Calculated properties

DFT-PBEsol predicts that lead impurity at the CSL Σ9 (221)[1-10] symmetric tilt boundary in fcc gold (areal solute density 1/0.77 nm⁻²) (remark: the same calculation in r2SCAN missed its lab check) has a segregation energy at the most stable site, relative to a substitutional site in bulk Au (negative = favorable segregation) of -0.61 eV.